Relaxed structures from a DFT study of these cases:
- HfCl4 adsorbed on a full inhibitor layer of hexafluoroacetylacetone (enol) (bound by Hhfac + OH* → C5HO2F6* + H2O; 2.5 per nm²) on amorphous HfO2 with 6.7 OH per nm²
- the reaction O-H* + HfCl4 → O-HfCl3* + HCl at a full inhibitor layer of hexafluoroacetylacetone (enol) (bound by Hhfac + OH* → C5HO2F6* + H2O; 2.5 per nm²) on amorphous HfO2 with 6.7 OH per nm²
- the reaction HfCl4 → HfCl3* + Cl* at a full inhibitor layer of hexafluoroacetylacetone (enol) (bound by Hhfac + OH* → C5HO2F6* + H2O; 2.5 per nm²) on amorphous HfO2 with 6.7 OH per nm²
- the reaction [C5HF6O2]* + HfCl4 → Cl* + [C5HF6O2]HfCl3* at a full inhibitor layer of hexafluoroacetylacetone (enol) (bound by Hhfac + OH* → C5HO2F6* + H2O; 2.5 per nm²) on amorphous HfO2 with 6.7 OH per nm²
- HfCl4 adsorbed on a full inhibitor layer of hexafluoroacetylacetone (enol) (bound by Hhfac + OH* → C5HO2F6* + H2O; 2.5 per nm²), less one molecule per cell, on amorphous HfO2 with 6.7 OH per nm²
- the reaction HfCl4 → HfCl3* + Cl* at a full inhibitor layer of hexafluoroacetylacetone (enol) (bound by Hhfac + OH* → C5HO2F6* + H2O; 2.5 per nm²), less one molecule per cell, on amorphous HfO2 with 6.7 OH per nm²
- the reaction O-H* + HfCl4 → O-HfCl3* + HCl at a full inhibitor layer of hexafluoroacetylacetone (enol) (bound by Hhfac + OH* → C5HO2F6* + H2O; 2.5 per nm²), less one molecule per cell, on amorphous HfO2 with 6.7 OH per nm²
- the reaction [C5HF6O2]* + HfCl4 → Cl* + [C5HF6O2]HfCl3* at a full inhibitor layer of hexafluoroacetylacetone (enol) (bound by Hhfac + OH* → C5HO2F6* + H2O; 2.5 per nm²), less one molecule per cell, on amorphous HfO2 with 6.7 OH per nm²

They can include metastable forms and reference structures, such as a clean host or a free molecule. Learned potentials proposed many of the starting structures, and made any amorphous part.

A slab (C15Cl4F18H14Hf29O66), relaxed in r2SCAN+rVV10 with the first 49 atoms held:
146
Lattice="11.0452 0 0 -0.3012 10.8186 0 0 0 32.5" pbc="T T F"
H 3.936 6.808 6
O 4.147 7.473 6.655
H 0.503 1.544 7.021
H 2.618 3.776 7.005
O 1.034 0.885 7.479
O 1.971 3.436 7.627
H 6.892 8.544 7.691
O 1.544 9.102 7.869
O 9.528 8.735 8.066
Hf 3.057 7.979 8.209
H 4.377 10.627 8.22
O 2.018 6.307 8.3
O 4.565 9.685 8.312
O 6.901 8.257 8.61
Hf -0.088 9.996 8.559
O 10.165 4.413 8.75
Hf 2.333 1.742 8.914
O 4.261 1.958 8.916
Hf 1.026 4.792 8.981
H 6.879 6.044 8.958
O 9.872 0.572 9.287
O 6.962 5.309 9.578
O 7.571 2.533 9.751
Hf 8.725 8.243 9.782
O 1.72 0.124 9.932
Hf 5.617 9.168 10.042
O 1.548 3.061 10.13
Hf 8.717 4.309 10.109
O 3.958 7.954 10.117
Hf 5.618 2.347 10.356
O 9.403 6.454 10.389
O 10.53 9.066 10.431
O 5.564 0.263 10.567
Hf 8.797 1.012 10.78
O 7.66 9.826 10.836
O 0.983 5.385 10.872
O 5.046 4.194 10.951
O 6.887 7.56 10.973
O 9.74 2.813 11.216
Hf 6.206 5.764 11.69
O 1.466 8.172 11.661
Hf 0.733 10.249 11.7
Hf -0.152 6.857 11.828
Hf 0.517 3.438 11.92
O 7.726 4.499 11.956
O 4.279 2.079 12.061
O 6.846 1.814 12.203
Hf 3.387 7.977 12.179
O 5.192 9.052 12.168
O 9.962 0.183 12.258
O 1.001 1.499 12.352
O 4.187 6.144 12.386
O 10.284 5.044 12.59
O 2.794 10.17 12.58
Hf 5.152 0.311 12.653
Hf 7.384 8.705 12.733
Hf 4.047 3.923 12.835
O 9.411 8.12 12.776
O 2.064 4.121 13.206
O 6.827 6.865 13.437
O 6.683 10.469 13.505
Hf 7.404 3.19 13.605
O 5.779 4.366 13.63
O 0.429 9.913 13.719
O 0.388 6.877 13.908
Hf 10.743 1.073 13.984
O -0.046 3.158 14.188
O 8.823 1.791 14.297
O 3.037 8.054 14.279
O 4.427 0.21 14.549
Hf 10.259 5.149 14.569
O 3.778 2.776 14.688
Hf 10.13 8.637 14.723
Hf 2.251 10.128 14.744
O 8.28 4.774 14.782
O 7.914 8.724 14.818
O 1.52 1.19 15.057
O 6.491 1.957 15.095
Hf 1.877 3.308 15.109
H 4.902 7.131 15.088
Hf 7.837 0.213 15.159
Hf 7.507 6.692 15.336
Hf 1.839 6.868 15.419
O 9.554 10.538 15.362
O 3.217 5.211 15.565
O 9.535 6.855 15.609
O 0.784 5.038 15.818
O 5.447 6.835 15.84
O 0.943 8.651 15.851
Hf 4.758 1.573 16.049
O 6.421 0.054 16.648
O 3.106 10.622 16.653
H 6.211 3.711 16.807
O 5.246 3.646 16.864
Hf 4.412 5.511 17.04
O 2.682 2.588 17.082
F 0.07 2.76 17.101
O 7.239 5.403 17.184
O 2.886 7.055 17.249
O 7.638 8.033 17.243
H 5.948 10.097 17.19
H 2.534 10.606 17.428
H 2.885 7.876 17.748
F 0.177 0.785 17.985
C 0.585 2.049 18.129
C 2.118 2.101 18.118
F 10.174 9.17 18.059
F 8.056 3.056 18.238
C 8.352 7.767 18.225
O 4.952 1.52 18.339
C 7.926 5.421 18.256
O 5.311 6.784 18.649
F 8.34 10.094 18.746
C 8.607 6.501 18.776
C 9.075 8.992 18.792
O 3.375 4.837 18.859
C 7.879 4.112 19.049
C 2.75 1.579 19.219
C 4.16 1.501 19.286
F 0.055 2.524 19.255
F 5.265 9.394 19.444
F 6.664 3.987 19.619
H 9.204 6.398 19.668
C 4.873 7.108 19.779
F 0.824 5.123 19.87
C 3.15 5.428 19.949
Cl 1.59 8.827 19.864
F 8.795 4.057 20.016
H 2.161 1.331 20.09
F 9.474 8.824 20.091
C 5.472 8.407 20.338
C 3.865 6.483 20.502
F 6.797 8.293 20.521
F 6.044 1.071 20.687
C 4.771 1.443 20.7
C 1.877 4.981 20.689
F 1.941 3.705 21.076
F 4.696 2.665 21.261
F 4.083 0.596 21.488
H 3.566 6.891 21.453
F 4.932 8.779 21.498
F 1.643 5.723 21.784
Cl 10.91 0.439 21.935
Hf 0.46 9.136 21.874
Cl 10.087 7.481 22.649
Cl 2.157 9.146 23.42

A slab (C15Cl4F18H14Hf29O66), relaxed in r2SCAN+rVV10 with the first 49 atoms held:
146
Lattice="11.0452 0 0 -0.3012 10.8186 0 0 0 32.5" pbc="T T F"
H 3.936 6.808 6
O 4.147 7.473 6.655
H 0.503 1.544 7.021
H 2.618 3.776 7.005
O 1.034 0.885 7.479
O 1.971 3.436 7.627
H 6.892 8.544 7.691
O 1.544 9.102 7.869
O 9.528 8.735 8.066
Hf 3.057 7.979 8.209
H 4.377 10.627 8.22
O 2.018 6.307 8.3
O 4.565 9.685 8.312
O 6.901 8.257 8.61
Hf -0.088 9.996 8.559
O 10.165 4.413 8.75
Hf 2.333 1.742 8.914
O 4.261 1.958 8.916
Hf 1.026 4.792 8.981
H 6.879 6.044 8.958
O 9.872 0.572 9.287
O 6.962 5.309 9.578
O 7.571 2.533 9.751
Hf 8.725 8.243 9.782
O 1.72 0.124 9.932
Hf 5.617 9.168 10.042
O 1.548 3.061 10.13
Hf 8.717 4.309 10.109
O 3.958 7.954 10.117
Hf 5.618 2.347 10.356
O 9.403 6.454 10.389
O 10.53 9.066 10.431
O 5.564 0.263 10.567
Hf 8.797 1.012 10.78
O 7.66 9.826 10.836
O 0.983 5.385 10.872
O 5.046 4.194 10.951
O 6.887 7.56 10.973
O 9.74 2.813 11.216
Hf 6.206 5.764 11.69
O 1.466 8.172 11.661
Hf 0.733 10.249 11.7
Hf -0.152 6.857 11.828
Hf 0.517 3.438 11.92
O 7.726 4.499 11.956
O 4.279 2.079 12.061
O 6.846 1.814 12.203
Hf 3.387 7.977 12.179
O 5.192 9.052 12.168
O 9.957 0.183 12.26
O 0.996 1.5 12.351
O 4.188 6.144 12.384
O 10.284 5.041 12.596
O 2.791 10.172 12.577
Hf 5.152 0.312 12.653
Hf 7.389 8.711 12.727
Hf 4.048 3.924 12.839
O 9.414 8.122 12.777
O 2.062 4.119 13.209
O 6.842 6.863 13.424
O 6.684 10.471 13.504
Hf 7.405 3.189 13.607
O 5.78 4.367 13.639
O 0.426 9.912 13.716
O 0.394 6.871 13.907
Hf 10.743 1.073 13.986
O -0.042 3.154 14.202
O 8.822 1.789 14.299
O 3.045 8.059 14.275
O 4.426 0.196 14.552
Hf 10.262 5.146 14.576
O 3.775 2.764 14.677
Hf 10.137 8.635 14.727
Hf 2.245 10.125 14.739
O 8.282 4.77 14.795
O 7.91 8.729 14.822
O 1.525 1.185 15.048
O 6.486 1.953 15.097
Hf 1.886 3.305 15.115
H 4.866 7.329 15.114
Hf 7.839 0.207 15.161
Hf 7.5 6.706 15.318
Hf 1.855 6.858 15.417
O 9.557 10.534 15.364
O 3.237 5.221 15.559
O 9.529 6.854 15.604
O 0.792 5.032 15.83
O 5.444 6.959 15.807
O 0.939 8.646 15.843
Hf 4.75 1.56 16.049
O 6.422 0.039 16.644
H 6.163 3.663 16.701
O 3.102 10.59 16.665
O 5.205 3.632 16.831
Hf 4.492 5.557 16.991
O 2.681 2.531 17.073
O 7.049 5.461 17.141
O 2.975 7.161 17.175
H 5.966 10.094 17.209
F 0.039 2.709 17.255
O 7.695 8.043 17.282
H 2.502 10.6 17.418
H 3.105 8.066 17.48
F 0.371 0.64 17.813
F 7.878 3.004 17.976
C 0.64 1.906 18.158
C 2.159 2.104 18.157
C 7.811 5.362 18.173
O 4.997 1.52 18.326
C 8.367 7.687 18.259
F 10.322 8.92 18.417
O 3.251 4.904 18.664
C 8.563 6.366 18.719
O 5.254 6.753 18.726
C 7.771 4.002 18.87
F 8.486 9.975 18.894
C 9.114 8.807 18.994
F 0.647 4.796 19.182
C 4.245 1.594 19.303
C 2.839 1.716 19.285
F 0.079 2.124 19.349
F 6.592 3.867 19.504
C 2.821 5.576 19.639
H 9.187 6.175 19.577
F 5.019 9.463 19.551
C 4.629 7.165 19.734
F 8.743 3.854 19.77
H 2.288 1.531 20.193
C 1.463 5.116 20.192
C 3.433 6.668 20.242
F 9.306 8.533 20.3
C 5.239 8.415 20.379
F 6.561 8.291 20.53
F 6.19 1.244 20.641
C 4.9 1.549 20.699
Cl 1.255 9.634 20.783
F 0.862 6.071 20.916
F 1.606 4.038 20.979
H 2.971 7.142 21.092
F 4.769 2.752 21.291
F 4.286 0.65 21.488
F 4.708 8.707 21.566
Cl 9.367 0.689 21.747
Hf -0.004 10.585 22.473
Cl 1.567 1.466 23.358
Cl 10.63 8.997 24.085

A slab (C15Cl4F18H14Hf29O66), relaxed in r2SCAN+rVV10 with the first 49 atoms held:
146
Lattice="11.0452 0 0 -0.3012 10.8186 0 0 0 32.5" pbc="T T F"
H 3.936 6.808 6
O 4.147 7.473 6.655
H 0.503 1.544 7.021
H 2.618 3.776 7.005
O 1.034 0.885 7.479
O 1.971 3.436 7.627
H 6.892 8.544 7.691
O 1.544 9.102 7.869
O 9.528 8.735 8.066
Hf 3.057 7.979 8.209
H 4.377 10.627 8.22
O 2.018 6.307 8.3
O 4.565 9.685 8.312
O 6.901 8.257 8.61
Hf -0.088 9.996 8.559
O 10.165 4.413 8.75
Hf 2.333 1.742 8.914
O 4.261 1.958 8.916
Hf 1.026 4.792 8.981
H 6.879 6.044 8.958
O 9.872 0.572 9.287
O 6.962 5.309 9.578
O 7.571 2.533 9.751
Hf 8.725 8.243 9.782
O 1.72 0.124 9.932
Hf 5.617 9.168 10.042
O 1.548 3.061 10.13
Hf 8.717 4.309 10.109
O 3.958 7.954 10.117
Hf 5.618 2.347 10.356
O 9.403 6.454 10.389
O 10.53 9.066 10.431
O 5.564 0.263 10.567
Hf 8.797 1.012 10.78
O 7.66 9.826 10.836
O 0.983 5.385 10.872
O 5.046 4.194 10.951
O 6.887 7.56 10.973
O 9.74 2.813 11.216
Hf 6.206 5.764 11.69
O 1.466 8.172 11.661
Hf 0.733 10.249 11.7
Hf -0.152 6.857 11.828
Hf 0.517 3.438 11.92
O 7.726 4.499 11.956
O 4.279 2.079 12.061
O 6.846 1.814 12.203
Hf 3.387 7.977 12.179
O 5.192 9.052 12.168
O 9.958 0.184 12.261
O 0.997 1.5 12.351
O 4.187 6.144 12.384
O 10.285 5.042 12.596
O 2.792 10.172 12.577
Hf 5.153 0.311 12.653
Hf 7.387 8.709 12.728
Hf 4.047 3.924 12.837
O 9.413 8.12 12.774
O 2.062 4.118 13.21
O 6.837 6.864 13.429
O 6.684 10.47 13.504
Hf 7.405 3.19 13.607
O 5.779 4.366 13.637
O 0.427 9.912 13.716
O 0.393 6.874 13.907
Hf 10.744 1.073 13.986
O -0.043 3.156 14.202
O 8.823 1.79 14.299
O 3.043 8.06 14.277
O 4.427 0.2 14.551
Hf 10.261 5.148 14.575
O 3.776 2.771 14.684
Hf 10.136 8.634 14.723
Hf 2.247 10.127 14.738
O 8.28 4.773 14.791
O 7.912 8.727 14.818
O 1.526 1.186 15.049
O 6.488 1.954 15.099
Hf 1.883 3.309 15.118
H 4.875 7.305 15.13
Hf 7.841 0.207 15.16
Hf 7.504 6.704 15.323
Hf 1.851 6.864 15.42
O 9.557 10.534 15.364
O 3.227 5.219 15.564
O 9.53 6.855 15.606
O 0.788 5.037 15.831
O 5.45 6.938 15.828
O 0.935 8.648 15.844
Hf 4.753 1.565 16.047
O 6.426 0.038 16.645
O 3.102 10.587 16.662
O 5.22 3.64 16.844
H 6.182 3.675 16.756
Hf 4.471 5.546 17.003
O 2.677 2.536 17.079
F 0.043 2.709 17.211
O 7.11 5.454 17.161
O 2.97 7.161 17.184
H 5.975 10.083 17.197
O 7.69 8.057 17.269
H 2.495 10.602 17.409
H 3.097 8.061 17.5
F 0.333 0.638 17.795
C 0.618 1.903 18.131
C 2.141 2.078 18.142
F 7.927 3.036 18.074
C 7.844 5.396 18.21
C 8.372 7.728 18.25
O 4.978 1.515 18.32
F 10.368 8.906 18.462
O 3.222 4.899 18.665
C 8.575 6.425 18.747
F 8.548 10.052 18.74
O 5.274 6.684 18.753
C 7.798 4.053 18.943
C 9.12 8.875 18.945
F 0.625 4.826 19.229
C 4.214 1.539 19.291
C 2.805 1.639 19.262
F 0.047 2.145 19.31
F 6.606 3.921 19.555
H 9.186 6.263 19.621
C 2.822 5.558 19.663
C 4.708 7.047 19.813
F 5.873 9.102 19.829
F 8.752 3.934 19.865
H 2.242 1.408 20.153
C 1.468 5.104 20.23
C 3.478 6.608 20.295
F 9.21 8.679 20.291
F 6.157 1.177 20.622
C 5.508 8.078 20.622
C 4.863 1.457 20.687
F 1.612 4 20.979
F 0.898 6.045 20.995
Cl 1.188 9.533 21.045
F 6.629 7.511 21.094
H 3.053 7.053 21.18
F 4.712 2.637 21.319
F 4.259 0.519 21.437
Cl 9.314 0.723 21.742
F 4.826 8.574 21.654
Hf 10.491 9.954 22.519
Cl 9.483 8.027 23.29
Cl 0.747 0.093 24.35

A slab (C15F18H14Hf28O66), relaxed in r2SCAN+rVV10 with the first 49 atoms held:
141
Lattice="11.0452 0 0 -0.3012 10.8186 0 0 0 30" pbc="T T F"
H 3.936 6.808 6
O 4.147 7.473 6.655
H 0.503 1.544 7.021
H 2.618 3.776 7.005
O 1.034 0.885 7.479
O 1.971 3.436 7.627
H 6.892 8.544 7.691
O 1.544 9.102 7.87
O 9.528 8.735 8.066
Hf 3.057 7.979 8.209
H 4.377 10.627 8.22
O 2.018 6.307 8.3
O 4.565 9.685 8.312
O 6.901 8.257 8.61
Hf -0.088 9.996 8.559
O 10.165 4.413 8.75
Hf 2.333 1.742 8.914
O 4.261 1.958 8.916
Hf 1.026 4.792 8.981
H 6.879 6.044 8.958
O 9.872 0.572 9.287
O 6.962 5.309 9.578
O 7.571 2.533 9.751
Hf 8.725 8.243 9.782
O 1.72 0.124 9.932
Hf 5.617 9.168 10.042
O 1.548 3.061 10.13
Hf 8.717 4.309 10.109
O 3.958 7.954 10.117
Hf 5.618 2.347 10.356
O 9.403 6.454 10.389
O 10.53 9.066 10.431
O 5.564 0.263 10.567
Hf 8.797 1.012 10.78
O 7.66 9.826 10.836
O 0.983 5.385 10.872
O 5.046 4.194 10.951
O 6.887 7.56 10.973
O 9.74 2.813 11.216
Hf 6.206 5.764 11.69
O 1.466 8.172 11.661
Hf 0.733 10.249 11.7
Hf -0.152 6.857 11.828
Hf 0.517 3.438 11.92
O 7.726 4.499 11.956
O 4.279 2.079 12.061
O 6.846 1.814 12.203
Hf 3.387 7.977 12.179
O 5.192 9.052 12.168
O 9.958 0.184 12.26
O 0.997 1.5 12.349
O 4.188 6.144 12.383
O 10.284 5.043 12.596
O 2.792 10.171 12.575
Hf 5.156 0.312 12.652
Hf 7.388 8.708 12.729
Hf 4.047 3.924 12.837
O 9.413 8.119 12.775
O 2.063 4.118 13.208
O 6.839 6.863 13.431
O 6.686 10.47 13.505
Hf 7.404 3.191 13.608
O 5.778 4.366 13.638
O 0.426 9.91 13.714
O 0.391 6.874 13.91
Hf 10.743 1.073 13.983
O -0.043 3.156 14.198
O 8.822 1.791 14.301
O 3.039 8.058 14.276
O 4.428 0.196 14.549
Hf 10.259 5.148 14.576
O 3.774 2.768 14.685
Hf 10.138 8.633 14.725
Hf 2.246 10.123 14.734
O 8.279 4.774 14.796
O 7.913 8.729 14.82
O 1.526 1.184 15.044
O 6.484 1.953 15.095
Hf 1.88 3.307 15.114
H 4.873 7.333 15.133
Hf 7.843 0.208 15.16
Hf 7.505 6.711 15.329
Hf 1.851 6.859 15.423
O 9.559 10.534 15.36
O 3.232 5.22 15.557
O 9.53 6.855 15.611
O 0.789 5.033 15.831
O 5.449 6.96 15.827
O 0.933 8.647 15.847
Hf 4.751 1.561 16.043
O 6.428 0.048 16.648
O 3.101 10.578 16.656
O 5.217 3.634 16.843
H 6.179 3.662 16.75
Hf 4.484 5.55 16.992
O 2.65 2.526 17.08
F 0.014 2.665 17.16
O 7.082 5.483 17.163
O 2.982 7.167 17.178
H 5.991 10.098 17.211
O 7.702 8.085 17.283
H 2.489 10.594 17.399
H 3.127 8.074 17.468
F 0.301 0.6 17.765
C 0.577 1.867 18.092
C 2.102 2.045 18.123
F 7.91 3.061 18.056
C 7.812 5.419 18.22
O 4.938 1.504 18.317
C 8.344 7.756 18.289
O 3.191 4.883 18.613
F 10.334 8.899 18.731
C 8.535 6.442 18.773
O 5.247 6.649 18.782
F 8.512 10.081 18.769
C 7.771 4.067 18.936
F 0.584 4.821 19.062
C 9.031 8.894 19.07
C 2.755 1.583 19.243
C 4.164 1.491 19.281
F -0.01 2.121 19.261
F 6.58 3.916 19.546
C 2.76 5.538 19.598
H 9.129 6.271 19.657
C 4.662 6.989 19.841
F 8.725 3.943 19.86
F 5.92 8.984 19.973
H 2.182 1.335 20.124
C 1.376 5.101 20.1
C 3.41 6.565 20.274
F 8.959 8.723 20.397
F 6.1 1.094 20.61
C 4.804 1.366 20.677
C 5.472 7.956 20.714
F 0.779 6.054 20.83
F 1.477 4.003 20.866
H 2.966 6.996 21.157
F 6.537 7.318 21.22
F 4.201 0.396 21.389
F 4.644 2.52 21.351
F 4.765 8.454 21.731

A slab (C15Cl4F18H14Hf29O66), relaxed in r2SCAN+rVV10 with the first 49 atoms held:
146
Lattice="11.0452 0 0 -0.3012 10.8186 0 0 0 32.5" pbc="T T F"
H 3.936 6.808 6
O 4.147 7.473 6.655
H 0.503 1.544 7.021
H 2.618 3.776 7.005
O 1.034 0.885 7.479
O 1.971 3.436 7.627
H 6.892 8.544 7.691
O 1.544 9.102 7.869
O 9.528 8.735 8.066
Hf 3.057 7.979 8.209
H 4.377 10.627 8.22
O 2.018 6.307 8.3
O 4.565 9.685 8.312
O 6.901 8.257 8.61
Hf -0.088 9.996 8.559
O 10.165 4.413 8.75
Hf 2.333 1.742 8.914
O 4.261 1.958 8.916
Hf 1.026 4.792 8.981
H 6.879 6.044 8.958
O 9.872 0.572 9.287
O 6.962 5.309 9.578
O 7.571 2.533 9.751
Hf 8.725 8.243 9.782
O 1.72 0.124 9.932
Hf 5.617 9.168 10.042
O 1.548 3.061 10.13
Hf 8.717 4.309 10.109
O 3.958 7.954 10.117
Hf 5.618 2.347 10.356
O 9.403 6.454 10.389
O 10.53 9.066 10.431
O 5.564 0.263 10.567
Hf 8.797 1.012 10.78
O 7.66 9.826 10.836
O 0.983 5.385 10.872
O 5.046 4.194 10.951
O 6.887 7.56 10.973
O 9.74 2.813 11.216
Hf 6.206 5.764 11.69
O 1.466 8.172 11.661
Hf 0.733 10.249 11.7
Hf -0.152 6.857 11.828
Hf 0.517 3.438 11.92
O 7.726 4.499 11.956
O 4.279 2.079 12.061
O 6.846 1.814 12.203
Hf 3.387 7.977 12.179
O 5.192 9.052 12.168
O 9.984 0.177 12.241
O 1.024 1.488 12.339
O 4.173 6.144 12.364
O 10.276 5.046 12.569
O 2.825 10.179 12.593
Hf 5.148 0.324 12.678
Hf 4.046 3.942 12.811
O 9.387 8.119 12.769
Hf 7.342 8.697 12.758
O 2.065 4.14 13.207
O 6.784 6.873 13.475
O 6.647 10.473 13.547
Hf 7.425 3.214 13.583
O 5.783 4.384 13.584
O 0.435 9.883 13.704
O 0.391 6.882 13.924
Hf 10.75 1.057 13.965
O -0.05 3.123 14.126
O 8.826 1.769 14.264
O 2.988 8.034 14.272
Hf 10.228 5.133 14.539
O 4.395 0.283 14.649
O 3.806 2.866 14.682
Hf 10.076 8.617 14.689
Hf 2.267 10.115 14.676
O 8.266 4.761 14.751
O 7.895 8.732 14.841
O 1.57 1.162 15.023
O 6.522 2.07 15.083
Hf 1.869 3.278 15.091
Hf 7.866 0.215 15.176
O 9.563 10.523 15.319
Hf 7.481 6.661 15.401
H 4.881 7.251 15.395
Hf 1.824 6.786 15.464
O 9.499 6.838 15.528
O 0.757 4.944 15.737
O 3.144 5.22 15.765
O 0.966 8.701 15.842
Hf 4.866 1.771 16.041
O 5.452 6.834 16.065
O 6.454 0.188 16.641
O 2.745 10.375 16.86
H 2.436 0.29 17.042
O 5.153 3.816 16.952
F 0.116 2.437 17.057
O 2.695 2.596 17.058
H 6.11 3.973 17.05
O 7.352 5.327 17.133
O 3.045 7.46 17.148
Hf 4.231 5.662 17.304
O 7.714 7.962 17.318
H 6.016 10.38 17.367
F 8.832 3.197 17.709
H 4.355 8.445 17.806
Cl 0.207 6.911 17.874
Hf 1.656 8.825 17.892
Cl -0.02 10.492 18.124
O 4.865 1.465 18.24
C 2.149 2.389 18.203
C 7.999 5.312 18.239
C 0.666 2.778 18.262
F 0.498 4.09 18.375
C 8.122 7.69 18.462
C 8.265 3.889 18.722
Cl 5.093 8.972 18.76
F 8.222 10.044 18.779
O 2.774 5.289 18.905
F 7.122 3.243 19.013
C 8.412 6.403 18.956
F 0.006 2.192 19.24
O 5.411 5.683 19.23
C 4.154 1.551 19.254
C 2.787 1.885 19.309
C 8.324 8.883 19.431
F 9.071 3.831 19.774
H 8.912 6.282 19.903
F 9.517 8.795 20.026
H 2.244 1.771 20.234
C 2.736 5.437 20.162
Cl 2.085 8.695 20.233
F 6.061 0.766 20.444
F 0.33 5.722 20.398
F 7.407 8.904 20.408
C 5.106 5.66 20.456
C 4.871 1.33 20.602
C 1.413 5.196 20.943
F 1.222 3.86 21.049
C 3.829 5.651 20.983
F 5.052 2.537 21.187
F 7.168 4.715 21.191
F 4.14 0.583 21.431
C 6.239 5.618 21.507
F 6.833 6.811 21.609
H 3.693 5.697 22.047
F 1.506 5.676 22.189
F 5.771 5.299 22.72

A slab (C15Cl3F18H13Hf29O66), relaxed in r2SCAN+rVV10 with the first 49 atoms held:
144
Lattice="11.0452 0 0 -0.3012 10.8186 0 0 0 32.5" pbc="T T F"
H 3.936 6.808 6
O 4.147 7.473 6.655
H 0.503 1.544 7.021
H 2.618 3.776 7.005
O 1.034 0.885 7.479
O 1.971 3.436 7.627
H 6.892 8.544 7.691
O 1.544 9.102 7.869
O 9.528 8.735 8.066
Hf 3.057 7.979 8.209
H 4.377 10.627 8.22
O 2.018 6.307 8.3
O 4.565 9.685 8.312
O 6.901 8.257 8.61
Hf -0.088 9.996 8.559
O 10.165 4.413 8.75
Hf 2.333 1.742 8.914
O 4.261 1.958 8.916
Hf 1.026 4.792 8.981
H 6.879 6.044 8.958
O 9.872 0.572 9.287
O 6.962 5.309 9.578
O 7.571 2.533 9.751
Hf 8.725 8.243 9.782
O 1.72 0.124 9.932
Hf 5.617 9.168 10.042
O 1.548 3.061 10.13
Hf 8.717 4.309 10.109
O 3.958 7.954 10.117
Hf 5.618 2.347 10.356
O 9.403 6.454 10.389
O 10.53 9.066 10.431
O 5.564 0.263 10.567
Hf 8.797 1.012 10.78
O 7.66 9.826 10.836
O 0.983 5.385 10.872
O 5.046 4.194 10.951
O 6.887 7.56 10.973
O 9.74 2.813 11.216
Hf 6.206 5.764 11.69
O 1.466 8.172 11.661
Hf 0.733 10.249 11.7
Hf -0.152 6.857 11.828
Hf 0.517 3.438 11.92
O 7.726 4.499 11.956
O 4.279 2.079 12.061
O 6.846 1.814 12.203
Hf 3.387 7.977 12.179
O 5.192 9.052 12.168
O 9.972 0.177 12.251
O 1.013 1.486 12.343
O 4.185 6.147 12.373
O 10.292 5.062 12.589
O 2.817 10.181 12.553
Hf 5.17 0.33 12.668
Hf 7.353 8.702 12.744
Hf 4.047 3.938 12.819
O 9.401 8.12 12.772
O 2.063 4.129 13.188
O 6.809 6.874 13.455
O 6.666 10.473 13.539
Hf 7.421 3.206 13.595
O 5.786 4.371 13.596
O 0.431 9.876 13.713
Hf 10.74 1.066 13.975
O 0.383 6.917 13.971
O -0.059 3.139 14.131
O 8.818 1.767 14.288
O 2.956 8.051 14.263
O 4.412 0.253 14.604
Hf 10.235 5.15 14.563
Hf 2.29 10.099 14.619
O 3.798 2.832 14.675
Hf 10.071 8.624 14.692
O 8.273 4.77 14.758
O 7.925 8.737 14.809
O 1.542 1.183 15.027
O 6.512 2.017 15.084
Hf 1.867 3.297 15.083
Hf 7.846 0.205 15.19
H 4.906 7.065 15.197
O 9.568 10.532 15.349
Hf 7.494 6.667 15.385
Hf 1.799 6.785 15.544
O 3.132 5.216 15.63
O 9.525 6.86 15.591
O 0.736 4.94 15.79
O 5.468 6.718 15.91
Hf 4.83 1.723 16.043
O 1.113 8.829 15.96
O 6.381 0.106 16.625
H 2.243 0.474 16.68
O 2.706 10.689 16.784
O 5.25 3.785 16.871
H 6.211 3.922 16.937
F 0.029 2.253 17.077
O 2.654 2.69 17.059
O 3.144 7.341 17.096
O 7.433 5.344 17.17
Hf 4.274 5.588 17.186
O 7.576 8.007 17.205
H 5.896 10.28 17.325
Hf 2.177 8.926 17.845
Cl 0.511 7.008 17.977
F 9.559 9.735 18.105
O 4.915 1.61 18.243
C 2.11 2.341 18.178
F 8.549 3.141 18.208
C 0.599 2.601 18.271
C 8.054 5.447 18.281
C 8.22 7.829 18.263
F 0.316 3.888 18.451
C 8.558 6.599 18.838
O 2.959 5.009 18.86
C 8.662 9.143 18.927
Cl 4.353 9.336 18.927
C 8.143 4.121 19.04
O 5.369 6.268 18.972
F 7.638 9.998 19.046
C 4.162 1.587 19.226
C 2.762 1.778 19.236
F 0.013 1.885 19.219
F 6.923 3.773 19.488
H 9.11 6.565 19.763
Cl 1.14 9.668 19.846
C 2.834 5.473 20.035
H 2.218 1.552 20.137
F 8.972 4.164 20.077
C 4.983 6.554 20.136
F 9.218 8.973 20.118
F 6.086 1.033 20.518
F 0.486 5.59 20.536
C 4.84 1.469 20.605
F 6.7 8.137 20.621
C 3.73 6.306 20.681
F 1.473 3.688 20.844
C 1.63 5.016 20.906
F 4.862 2.711 21.149
C 6.051 7.084 21.112
F 6.946 6.106 21.342
F 4.152 0.681 21.433
H 3.529 6.622 21.689
F 1.828 5.325 22.195
F 5.529 7.443 22.287
